DFT results

## Cu3Al (space group Pmmn), interstitial O next to a vacancy of Al, with the a axis shorter than b
RPBE results
remark: not checked against measurements; a lower pair with a displaced host atom isn't counted; only metastable, as the same atoms are lower as a pair
formation energy above that of the most favorable O site, at the Cu-rich extreme where the formation energy of a native defect falls to zero: 0.62 eV
formation energy above that of the most favorable O site, at the Al-rich extreme where the formation energy of a native defect falls to zero: 1.25 eV
relative formation energy of O (most stable site = 0) at chemical potentials midway between the two limits: 0.93 eV

## clean W(110), Si atom (in SiH; bonded to H, and to 4 W of the surface) of the adsorbed product of the step SiH3* → SiH2* + H* (earlier: SiH4 dissociates at its bond to H), surface coverage 0.88 nm⁻²
PBEsol ΔSCF on r²SCAN+rVV10 geometries results
remark: not checked against measurements; the product may have lower forms
shift in Si 2p3/2 core ionisation energy (binding energy plus adsorbate-free surface work function) relative to silicon attached to 4 H in SiH₄ gas: -2.78 eV

## tetragonal strontium titanium oxide, vacancy on the Ti sublattice, total spin moment of 1 μB in the -1 charge state and 0 μB in the -2 charge state, with a metastable structure in the -2 charge state
DD-r²SCAN results
remark: one charge is never the lowest (negative U); depends on the cell's size; may include a distortion of the host itself
E(-/2-) - E_VBM: 1.98 eV
E_CBM - E(-/2-): 1.77 eV

## SiHCl₃* → SiHCl₂* + Cl* over Si-terminated TaSi₂(10-12) in the presence of 7.9 CH₃O per nm², slab cell with a surface area of 1.53 nm²
harmonic transition-state theory on RPBE//rev-vdW-DF2 results
remark: the surface itself rearranges; the layer rearranges into a lower form than its reference; an adsorbed state may be short-lived; the layer has a lower arrangement that the search missed; counts from the reactant's rearranged layer; the top may be too high, as its layer is in a higher form than the reactant's; the search may have missed a lower arrangement of the layer; may include a further rebuilding of the surface; the barrier may be too low, as DFT didn't follow the whole path; the reactant is unbound in this method, so this means little
lg(k_fwd/s⁻¹) at 200 °C: -5.3
lg(k_fwd/s⁻¹) at 300 °C: -2.4
lg(k_fwd/s⁻¹) at 400 °C: -0.3

## AlH(CH₃)₂* → AlH(CH₃)* + CH₃* on Al-terminated Al₃Ta(110) with 8.6 CH₃ nm⁻² preadsorbed, slab cell with a surface area of 1.4 nm²
RPBE//rev-vdW-DF2 results
remark: an adsorbed state may be short-lived; the layer has a lower arrangement that the search missed; the surface itself rearranges; the layer rearranges into a higher form than its reference, and a lower one may exist; only an estimate, as no saddle converged; a reactant or product has no intact minimum
E_TS − E_IS, with the adsorbed reactant as initial state: 1.72 eV

## monoclinic HfO2 (space group P21/c), Nb on Hf's site, charge 0, spin 1/2, about C1 symmetry, nucleus: Nb with 7 O at 2.00 to 2.26 Å, part of the defect and with the most spin
PBEsol on HSE06 geometries results
remark: transition-metal guests' couplings missed their lab check; much of the isotropic part may be the PAW potential's error; the PAW potential put a test molecule's isotropic part far off; the orbital term is left out, and may be large
⁹³Nb isotropic hyperfine coupling constant: -135 MHz

## hydroxylated α-Al2O3(0001), with 15.3 bridging OH per nm², band of the Al-O stretch of OH bonded to two Al and Hf (mixed with the Al-O stretch of OH bonded to two Al; one mode per cell) at the reacting site after the step O-H* + O-Hf(OH)3* → (O)2Hf(OH)2* + H2O (earlier: HfCl4 binds at O-H and loses Cl as HCl, then H2O replaces the grafted group's Cl with OH, releasing HCl (three times)), 1.4 nm² cell
r²SCAN+rVV10 results
remark: not checked against measurements; the product may have lower forms; less sure, as it couples to atoms that were held
infrared band strength per cell for out-of-plane polarisation: 0.8 km/mol

## galena (lead sulphide) (space group #225), Na dopant on a Pb site
DD-RSH-CAM results
remark: this method missed its lab check
highest stable charge state: 0.00 e
lowest charge state that is stable: -1 e

## bilayer of GaSe-type Ga2SSe (S-Ga-Ga-Se from the bottom) in AbbA CbbC stacking, site order: bottom to top, uppercase = anion
r²SCAN+rVV10 results
interlayer gap Δz between the interfacial atomic planes: 3.251 Å
interlayer shear mode of rigid layers: 13.9 cm-1
rigid-layer LBM frequency: 25.3 cm-1

## AlH(CH₃)₂* → Al(CH₃)₂* + H* on Al/Ni-terminated NiAl(110) with 3.7 Cp/nm² preadsorbed, slab cell with a surface area of 1.64 nm²
harmonic transition-state theory on optB88-vdW//rev-vdW-DF2 results
remark: the same calculation in rev-vdW-DF2 missed its lab check on clean surfaces' barriers; the layer rearranges into a higher form than its reference, and a lower one may exist; any barrier to entering the layer is left out
log10 of the unblocked reaction probability per gas-surface encounter at 300 °C (no blocking by the layer): 0.0

## polar orthorhombic Hf₀.₅Zr₀.₅O₂ (space group Pca2_1) with 3.12% of the cations replaced by Sr and 6.25% by Ta, fully relaxed, one Zr₁₅Hf₁₄Ta₂SrO₆₄ special quasirandom structure (SQS), single-domain, x_1 along the long axis and x_3 along P, with P referenced to fluorite
r²SCAN+rVV10 results
remark: not checked against measurements
elastic constant C11: 375 GPa
elastic constant C22: 389 GPa
elastic constant C33: 373 GPa
elastic constant C23: 128 GPa
elastic constant C13: 112 GPa
elastic constant C12: 148 GPa

## first transition state in the aqueous oxidation of the Si-H bond of SiH2(CH3)-H (a cluster model of hydrogen-rich SiC or SiCO) by peracetic acid, 3 further explicit waters, etchant at 1 mol/L, multistep oxidation; at this point: Si-O forms
ωB97M-V/SMD//B3LYP-D4 results
Wiberg bond index of the Si–H bond to the leaving group: 0.93
IAO partial charge of the central Si: 0.84 e
IAO charge q(H) of the leaving atom: -0.17 e
Si-O Wiberg bond order (forming bond): 0.14

## anatase TiO2 (space group I41/amd), Ni on Ti's site
r²SCAN with HSE06 band edges results
remark: a further charge may be stable; a charge may not be stable; the carriers may be the host's own; this method missed its lab check
highest stable charge state: 4 e

## gas-phase reaction SiCl(CH3)3 + Si(NH2)(OSiH3)3 → Si(CH3)3(NH2) + SiCl(OSiH3)3, second reactant: a molecular model of an amino group on oxide; surface modeled: silicon oxynitride
ωB97X-D3(BJ) results
ΔS_rxn at 298 K and 1 bar: 9.6 J/(mol K)

## Si0.5Ge0.5(100), with OH on each dimer's Si and H on its Ge, on alternate sides of the row, etch step (*Ge)2(*GeH)Si(OH) + HF(g) + H2O(g) → (*Ge)2SiF(OH) + *GeH2 + H2O(g) (HF breaking the Si-Ge dimer bond, with H2O as the proton's relay), at the Si that starts bonded to O at 1.66, Ge at 2.39, Ge at 2.39 and Ge at 2.46 Å, whose 2.46 Å bond breaks, 1.22 nm² cell
HSE06-D3(BJ)//r²SCAN+rVV10 with a ωB97M-V cluster correction results
remark: r2SCAN+rVV10 missed its lab check on barriers; one random arrangement of the alloy
energy barrier from the adsorbed reactants to the transition state: 0.96 eV
E_TS (relative to separated reactants): -0.20 eV
activation energy E_a of the reverse reaction from an intermediate: 1.81 eV
max(E_later − E_earlier) over all pairs of states on the reaction pathway, desorption included: 0.96 eV

## gaseous V(NtBu)Br3⁺, doublet, cation of: tribromo(tert-butylimido)vanadium
ωB97X-D3(BJ) results
minimum Hirshfeld spin population on any Br atom: 0.03
highest Br Hirshfeld spin population: 0.30

## aluminum nitride (AlN), B dopant on an Al site complexed with a Mg dopant on an Al site, charge 0, Cs symmetry, local vibrational mode: the 3rd highest of 3, mostly of atoms other than the defect's B, in a phonon gap
HSE06 at r²SCAN's lattice results
remark: its lab check passed, but had no case like this
harmonic frequency ω: 604 cm-1

## the reactant complex of the gas-phase protolysis Cu(dmap)2 + HCOOH → Cu(HCOO)(dmap) + Hdmap, doublet; Hdmap: 1-dimethylamino-2-propanol, dmap: 1-dimethylamino-2-propoxide
ωB97X-D3(BJ) results
entropy relative to the separated reactants at 298 K and 1 bar: -159.5 J/(mol K)
sum of Hirshfeld charges on the atoms of the first reactant: 0.19 e
integrated spin density on the atoms of reactant 1: 1.00

## dissociation of adsorbed Si₂Cl₆ into adsorbed SiCl₂SiCl₃ and Cl on the I-covered, Si-terminated Mo₃Si(110) surface (5.2 I nm⁻²), slab cell with a surface area of 1.35 nm²
harmonic transition-state theory on rev-vdW-DF2 results
remark: this method missed its lab check on clean surfaces' barriers; a lower path may have been missed; only an estimate, as no saddle converged; may be too fast, as any rise to the separated fragments isn't counted
lg(k_fwd/s⁻¹) at 200 °C: 1.5
lg(k_fwd/s⁻¹) at 300 °C: 3.3
lg(k_fwd/s⁻¹) at 400 °C: 4.6
log10 of the unblocked reaction probability per gas-surface encounter at 300 °C (no blocking by the layer): -8.6

## tetragonal hafnium orthosilicate (HfSiO₄) (space group #141), vacancy on the O sublattice complexed with a H interstitial, defect charge -2, C1 point symmetry
RPBE at r²SCAN's lattice results
shortest H–Hf bond length at the defect (96-site supercell, single k-point): 1.876 Å

## the reaction HCHO* → HCO* + H* on Ru(0001) precovered with 1.3 PhEt per nm², 1.59 nm² cell, PhEt: ethylbenzene
r²SCAN+rVV10//rev-vdW-DF2 results
remark: the same calculation in rev-vdW-DF2 missed its lab check on clean surfaces' barriers; an adsorbed state may be short-lived
activation energy of the reverse reaction from the separately adsorbed products: 0.66 eV

## ferroelectric Pca2_1 Hf₀.₅Zr₀.₅O₂(001) film sandwiched between Mo(110) electrodes under short-circuit conditions, 8 cation planes thick, ordered alloy, bcc Mo strained to fit the film, abrupt single-domain model, polarization counted from cubic fluorite, with 1/2 O added and 1/2 H added for each outermost cation at its top interface, polarized toward the top interface
r²SCAN+rVV10 results
remark: not checked against measurements
electric field across the film thickness (negative when opposing the polarisation): -0.4 MV/cm

## amorphous oxide with a metal composition of In:Ga:Zn = 1:3:6, non-defective
r²SCAN with semicore states results
remark: such values missed their lab check; a learned potential made the glass
highest average absolute ⁶⁷Zn quadrupole coupling constant C_Q of 8 quenched models: 25.3 MHz
1σ inter-sample scatter of the mean ⁶⁷Zn NQCC magnitude, C_Q, over 8 quenched models: 1.4 MHz
gallium-71 mean absolute C_Q (average of 8 quenched samples): 17.6 MHz
gallium-71 mean absolute C_Q (min of 8 quenched samples): 15.4 MHz
mean size of the quadrupole coupling C_Q of ⁷¹Ga, highest of 8 quenched samples: 20.7 MHz
1σ inter-sample scatter of the mean ⁷¹Ga NQCC magnitude, C_Q, over 8 quenched models: 2.2 MHz

## an O vacancy with added S near the interface of amorphous La2O3 on amorphous SiO2, 0.5 Å into the amorphous La2O3 from interface 1
DFT-HSE06 results
remark: one site in one model; one charge is only metastable; the glass itself may hold the carrier; includes a wider rearrangement of the stack; its depth differs with its charge; this method missed its lab check
thermodynamic transition level ε(0/-1) relative to the valence band maximum of amorphous La₂O₃: 5.15 eV

## amorphous In-Zn mixed oxide with a molar In-to-Zn ratio of 1:2, Zn atom (bonded to 4 O; 2.36 Å from the defect) at an O vacancy holding one H (charge -1; as H on metal; the missing O was bonded to 2 In and 2 Zn; nearest metals Zn at 1.9 Å, In at 2.1 Å, Zn at 2.4 Å, In at 2.5 Å and Zn at 2.9 Å)
DFT-r2SCAN results
remark: such values missed their lab check; a learned potential made the glass; it may ionize in a larger cell; metals trap two of the electrons, and in HSE06 such forms are almost never as stable as charge +1; includes a lasting rearrangement of the glass
⁶⁷Zn quadrupolar coupling constant C_Q: 39.8 MHz
EFG asymmetry parameter η: 0.07

## orthorhombic YCoSi₂ (space group #63)
RPBE + Boltzmann transport results
remark: the same calculation in r2SCAN missed its lab check
phonon-limited electrical resistivity along a at 673 K: 55.2 μΩ cm
phonon-limited electrical resistivity along b at 673 K: 188 μΩ cm
phonon-limited electrical resistivity along c at 673 K: 42.4 μΩ cm
directionally averaged electron-phonon resistivity at 673 K: 63.8 μΩ cm

## single niobium adatom at a close-packed step of Ta(110)
r²SCAN+rVV10 results
remark: this method missed its lab check on barriers; the slab's magnetism may be an artefact
hop barrier on the terrace at the top of the step: 0.374 eV
hopping barrier for interlayer transport down the step, measured from the upper-edge site: 1.825 eV
Schwoebel barrier for hopping over the step edge (descent saddle less terrace saddle): 1.379 eV
energy barrier for an adatom at the upper step edge to descend by exchange with a step-edge atom: 0.389 eV
excess energy of the exchange-descent transition state over the terrace-diffusion transition state: -0.057 eV

## the reaction Ru(CO)5* → Ru(CO)4* + CO* on Al-terminated RuAl(100) precovered with 6.2 CO per nm², 1.61 nm² cell
r²SCAN+rVV10//rev-vdW-DF2 results
remark: the same calculation in rev-vdW-DF2 missed its lab check on clean surfaces' barriers
E_TS − E_IS, with the adsorbed reactant as initial state: 0.48 eV
change in apparent activation energy relative to the clean surface, both measured from the gas phase: -0.13 eV

## gallium(III) phosphide (GaP), Rh dopant on a Ga site, total magnetization (μB): 3 for q = -1, 2 for q = -2
HISS results
ΔQ (-1/-2): 2.28 amu^½ Å
max. atomic displacement, -1/-2: 0.13 Å

## tetragonal (P42/nmc) ZrO2 with V on 3.12% of the cation sites and N on 1.56% of the anion sites, stress-free, one quasi-random Zr31VO63N cell
DFT-HSE06 results
remark: the same calculation in r2SCAN+rVV10 missed its lab check
⟨ε^S⟩, static relative permittivity: 50.4
smallest principal component of the clamped static dielectric tensor: 19.2
ε_2^S (static, ε_1^S ≤ ε_2^S ≤ ε_3^S, principal values): 64.8
largest principal static ε_r at constant strain: 67.2

## supported Pt_2 cluster on θ-TaN(0001) terminated by a complete NH layer at the next N positions, most favorable adsorption geometry found, cluster unreacted with the surface
DFT-PBEsol results
remark: the same calculation in r2SCAN+rVV10 missed its lab check; rests on an intact structure that is metastable against reacting with the surface; the program warned about an electronic state; an idealized termination
E_bind per atom, free-atom reference (positive = stable): 3.24 eV

## clean InAs(111)B-2×2, reaction PH3(g) → PH2* + H* (dissociative adsorption) at two atoms of one trimer (bare As and bare As), 1.92 nm² cell
HSE06-D3(BJ)//r²SCAN+rVV10 results
remark: r2SCAN+rVV10 missed its lab check on barriers; other bonds change too
reverse barrier: 0.67 eV